Formula, Space group, Functional, Result
Sc2HfSi, P-4, DFT (r2SCAN), energy of formation -0.49 eV/atom
Mg4BeSi5F30, "P1, triclinic", DFT (r2SCAN), volume 11.0 Å³/atom
Cu6Ni2Al3GeS12, "I-4, tetragonal", DFT (r2SCAN), density 3.97 g/cm³; energy above competing phases 21 meV/atom; cohesive energy 4.14 eV/atom; states at Fermi level 0.12 per eV per atom
Ti11CrAl6N6, "P31m, trigonal", DFT (r2SCAN), energy of formation -1.21 eV/atom